DFT results

crystal; symmetry; system; functional; result
SrTa2O6; Pbcn; (010) surface; r2SCAN meta-GGA; γ_surf 0.96 J/m^2
La4ThSbTe4; I4/m, tetragonal; -; r2SCAN+rVV10; "theoretical density 7.07 g cm⁻³; formation energy ΔEcp relative to the most competing phases 22 meV per atom; E_coh 5.28 eV atom⁻¹; density of states at the Fermi level 0.71 per eV per atom"